First-principles data

DFT (PBEsol) run on Y3Rh2In (P4/mmm) finished: formation energy per atom = -0.72 eV per atom
DFT (PBEsol) run on MgNa2C2O6 (R-3m, no. 166) finished: formation energy per atom = -1.95 eV per atom